Simulation summary

* GaAs (#216), under a constant hydrostatic pressure of 8 GPa, in tension along [100], other stresses relaxed, stress and strain counted from the hydrostatic state: r²SCAN (remark: past the first instability in r2SCAN) length of the most stretched Ga–As bond at 25% tensile strain 2.507 Å